FrMnBr3 (P63/mmc), (10-10) surface, 6.6 Å film by r2SCAN (remark: not the ground state) -> electron affinity 2.56 eV
SrAgBiSe3 (P2_1/m), (010) surface, 4.2 Å slab by LDA -> electron affinity 3.75 eV